DFT results

Ba2MnS3 [Cmcm] by HSE → calculated minimum vertical gap between the valence and conduction bands 2.63 eV
FeV2O4 [I4_1/a, no. 88] by GW (G0W0@HSE06) → calculated minimum vertical gap between the valence and conduction bands 2.27 eV, calculated E_gap with SO coupling 2.21 eV, absolute energy difference between the majority- and minority-spin VBMs 2.06 eV, absolute energy difference between the majority- and minority-spin CBMs 0.25 eV, Z(VBM) 0.72, Z_CBM 0.73
Ag3SeF [R3, no. 146] by r²SCAN → calculated minimum vertical gap between the valence and conduction bands 0.94 eV
Na2SrEuF8 [I-4m2, no. 119] by HSE → calculated minimum vertical gap between the valence and conduction bands 0.71 eV
LiBaMoN3 [Cmcm, no. 63] by HSE → calculated minimum vertical gap between the valence and conduction bands 1.69 eV, calculated E_gap with SO coupling 1.42 eV
Rb2CoCl5 [P2/m] by HSE → calculated minimum vertical gap between the valence and conduction bands 1.67 eV
K2PdS2 [Immm, no. 71] by HSE → calculated minimum vertical gap between the valence and conduction bands 2.79 eV, calculated E_gap with SO coupling 2.23 eV
K6Po2O [P-3m1, no. 164] by r2SCAN+rVV10 → calculated minimum vertical gap between the valence and conduction bands 1.60 eV, calculated E_gap with SO coupling 1.24 eV
CuCdGaS3 [Cm, no. 8] by HSE → calculated minimum vertical gap between the valence and conduction bands 1.42 eV, calculated E_gap with SO coupling 1.41 eV
C4H4KN3O5 [P21/c] by HSE → calculated minimum vertical gap between the valence and conduction bands 5.17 eV, calculated E_gap with SO coupling 5.17 eV
Na5PuO6 [C2/m, no. 12] by HSE → calculated minimum vertical gap between the valence and conduction bands 3.47 eV
K2AgAlAs2 [Ibam, no. 72] by HSE → calculated minimum vertical gap between the valence and conduction bands 1.49 eV, calculated E_gap with SO coupling 1.46 eV
C2H10Cl2N2 [P2_1/c, no. 14] by r2SCAN+rVV10 → calculated minimum vertical gap between the valence and conduction bands 6.10 eV
Tl2MnCl6 [Fm-3m, no. 225] by HSE → calculated minimum vertical gap between the valence and conduction bands 1.54 eV, calculated E_gap with SO coupling 1.53 eV
Sr4GeTe5 [I4, no. 79] by r2SCAN+rVV10 → calculated minimum vertical gap between the valence and conduction bands 2.41 eV, calculated E_gap with SO coupling 1.96 eV
CmZnPO [R-3m, no. 166] by HSE → calculated minimum vertical gap between the valence and conduction bands 1.90 eV, calculated E_gap with SO coupling 1.82 eV
TlAgF5 [Immm] by HSE → calculated minimum vertical gap between the valence and conduction bands 2.61 eV, calculated E_gap with SO coupling 2.25 eV
Sr2Cr(CO3)F5 [P2_1/c, no. 14] by HSE → calculated minimum vertical gap between the valence and conduction bands 5.86 eV
La3EuO4Cl4 [Pmm2] by HSE → calculated minimum vertical gap between the valence and conduction bands 2.73 eV
Na3Sr2WO6 [C2/m, no. 12] by r2SCAN+U → calculated minimum vertical gap between the valence and conduction bands 1.87 eV, calculated E_gap with SO coupling 1.78 eV
CaBi4S7 [Cm, no. 8] by HSE → calculated minimum vertical gap between the valence and conduction bands 1.71 eV, calculated E_gap with SO coupling 1.00 eV, calculated smallest same-k valence-to-conduction gap with SOC 1.05 eV
SrAc2HfO6 [R3, no. 146] by HSE → calculated minimum vertical gap between the valence and conduction bands 5.51 eV, calculated E_gap with SO coupling 5.17 eV, calculated smallest same-k valence-to-conduction gap with SOC 5.48 eV
Tl3Np2TiS6 [C2/m, no. 12] by HSE → calculated minimum vertical gap between the valence and conduction bands 1.53 eV
Na6PbI8 [Fm-3m, no. 225] by HSE → calculated minimum vertical gap between the valence and conduction bands 4.16 eV, calculated E_gap with SO coupling 3.24 eV, calculated smallest same-k valence-to-conduction gap with SOC 3.55 eV